1. HfFeAl in Amm2: r²SCAN modulus of elasticity in shear 88 GPa, modulus of elasticity in tension 216 GPa
2. La2NiGaSi2 in Pmm2: r²SCAN magnetization M 0.00 μ_B/atom
3. MgZrAl2 (111) surface in P4/mmm: the study of adsorption in HSE06+D4 (starting from r²SCAN's structures) Cl adsorption energy (HSE06+D4) -2.05 eV
4. YB3O6 in Ibam: r²SCAN formation enthalpy -2.97 eV/atom
5. ZnWO4 in P2/c: HSE computed bandgap 4.41 eV
6. CuPtSbS2 in P3m1: HSE06+D3 computed smallest direct band-gap energy E_g,dir 1.29 eV, computed SOC-corrected band gap 0.39 eV, mass density 7.63 g cm⁻³, E_hull (compound itself excluded from the hull) 101 meV per atom
7. NaBaBO3 in C2/m: r²SCAN magnetization M 0.00 μ_B/atom
8. Ti2V2C3 in C2/m, neutral C vacancy, C-rich: r²SCAN defect formation enthalpy ΔH_f 2.08 eV
9. Ca12Fe4GaAl3Zr8Si4O48 in C2: r²SCAN+U formation enthalpy -3.31 eV/atom
10. Zn2Sn2SbAs3 (210) surface in C2: r²SCAN+rVV10 surface energy γ 0.77 J/m^2
11. NdPdP in P6_3/mmc, hydrogen at an interstitial site: r²SCAN (remark: in a cell of 18 atoms) E_b of one added H atom -0.09 eV, effective volume of one added hydrogen atom 4.0 Å3
12. Ni2B in I4/mcm: derived from r²SCAN, and from the RPA on the lowest face (on RPBE's orbitals, with r²SCAN's relaxation) shear modulus–atomic spacing product normalised to the RPA surface energy γ_RPA 9.2
13. Na4Sr2SiAs4 in Cc: HSE computed bandgap 1.26 eV
14. hexagonal InGaO3 (10-10) surface in P6_3/mmc: HSE06, as a correction to r²SCAN+rVV10 E_vac − E_VBM (HSE06) 7.31 eV, E_vac − E_CBM (HSE06, most stable face) 3.96 eV
15. Bi7Ga16CrS32 in I4: r²SCAN modulus of elasticity in shear 21 GPa, modulus of elasticity in tension 50 GPa
16. Bi16Sn15WO56 in P-1: r²SCAN volume 13.8 Å3/atom